Compound	Symmetry	System	Theory	Result
SnSeS	-	sheet, biaxially strained in plane by +3%	RPBE	energy relative to the unstrained cell 16.18 meV/atom; mean in-plane stress, positive in tension 1.951 N/m
Li$_2$SiO$_3$	Cmc2$_1$	-2.4% (100) biaxial strain, out-of-plane dimension fixed	LDA	energy relative to the unstrained cell 8.178 meV/atom; mean in-plane stress, positive in tension -5.450 GPa
ordered AlAs$_{0.875}$Sb$_{0.125}$	Pm	-2.4% strain applied along the [010] axis	PBEsol	energy relative to the unstrained cell 4.455 meV/atom; uniaxial stress, positive in tension -2.529 GPa
BaZnOS	Cmcm	-2% strain applied along the [100] axis	r2SCAN	energy relative to the unstrained cell 2.630 meV/atom; uniaxial stress, positive in tension -2.165 GPa
CoCuGaSb	Pmc2$_1$	+2% isotropic strain within the (001) plane	SevenNet-l3i5 (machine-learned potential)	energy relative to the unstrained cell 0.100 meV/atom; mean in-plane stress, positive in tension -0.181 GPa
GeSiN2O	Cm	-2.4% biaxial strain in the (100) plane	PET-MAD-S 1.6+D3(BJ) (machine-learned potential)	energy relative to the unstrained cell 12.74 meV/atom; mean in-plane stress, positive in tension -6.805 GPa
trigonal Te	-	-0.8% strain applied along the [11$\bar{2}$0] axis	PBE+D3(BJ)	energy relative to the unstrained cell 0.219 meV/atom; uniaxial stress, positive in tension -0.254 GPa
Ti$_3$N$_2$O$_3$	Cmc2$_1$	+0.8% isotropic strain within the (001) plane	PET-OMat-S (machine-learned potential)	energy relative to the unstrained cell 1.694 meV/atom; mean in-plane stress, positive in tension 2.844 GPa
HfZr$_2$TiO$_8$	I$\bar{4}$2m	-1% isotropic strain within the (110) plane	MACE-MPA-0 (machine-learned potential)	energy relative to the unstrained cell 0.459 meV/atom; mean in-plane stress, positive in tension -0.739 GPa
Nb4As3P	C2	-0.8% biaxial strain in the (010) plane	r2SCAN	energy relative to the unstrained cell 2.520 meV/atom; mean in-plane stress, positive in tension -2.796 GPa
rutile GeO$_2$	-	+0.5% isotropic strain within the (001) plane	r2SCAN	energy relative to the unstrained cell 0.551 meV/atom; mean in-plane stress, positive in tension 2.013 GPa
Hf$_3$Si$_3$N$_8$	R3	+0.75% strain applied along the [0001] axis	PET-MAD-S 1.6+D3(BJ) (machine-learned potential)	energy relative to the unstrained cell 0.702 meV/atom; uniaxial stress, positive in tension 2.588 GPa
PbHgSe$_2$	-	sheet, biaxially strained in plane by +1.5%	PET-MAD-S 1.6 (machine-learned potential)	energy relative to the unstrained cell 3.418 meV/atom; mean in-plane stress, positive in tension 0.879 N/m
Al$_8$C$_4$S$_3$O	R3m	+1% isotropic strain within the (0001) plane	PET-OMat-S (machine-learned potential)	energy relative to the unstrained cell 2.694 meV/atom; mean in-plane stress, positive in tension 2.808 GPa
2H-CuScO$_2$	P6$_3$/mmc	-2% isotropic strain within the (0001) plane	rigid-ion Morse (force field)	energy relative to the unstrained cell 8.997 meV/atom; mean in-plane stress, positive in tension -5.880 GPa
HfTiV$_2$O$_8$	C222	-1.5% (010) biaxial strain, out-of-plane dimension fixed	CHGNet 0.3.0 (machine-learned potential)	energy relative to the unstrained cell 7.940 meV/atom; mean in-plane stress, positive in tension -7.432 GPa